{"compound": "BiCuHfS4", "space_group": "Imma", "method": "r2SCAN", "electron band mass [m_0]": 0.42}
{"compound": "RhBiF6", "space_group": "#148", "method": "r2SCAN", "electron band mass [m_0]": 1.10}
{"compound": "AgCs5Br4", "space_group": "#139", "method": "r²SCAN+rVV10", "electron band mass [m_0]": 0.45}
{"compound": "KBePaS4", "space_group": "P21/m", "method": "r2SCAN", "electron band mass [m_0]": 9.40}
{"compound": "Ga2TeSe2", "space_group": "#9", "method": "r²SCAN+rVV10", "electron band mass [m_0]": 0.31}
{"compound": "TiHSeBr", "space_group": "#160", "method": "r²SCAN+rVV10", "electron band mass [m_0]": 1.40}
{"compound": "Mn3Cr2Ti(PO4)6", "space_group": "P1", "method": "r²SCAN+U", "electron band mass [m_0]": 1.90}
{"compound": "C44H32", "space_group": "#2", "method": "r²SCAN+rVV10", "electron band mass [m_0]": 1.20}
{"compound": "MnCo3Li2O8", "space_group": "#12", "method": "r²SCAN+U", "electron band mass [m_0]": 9.20}
{"compound": "AgHBr3", "space_group": "#2", "method": "r²SCAN+rVV10", "electron band mass [m_0]": 5.40}
{"compound": "KCs2AsO4", "space_group": "#11", "method": "r2SCAN", "electron band mass [m_0]": 0.44}
{"compound": "PtAcRbO3", "space_group": "#12", "method": "r2SCAN", "electron band mass [m_0]": 0.40}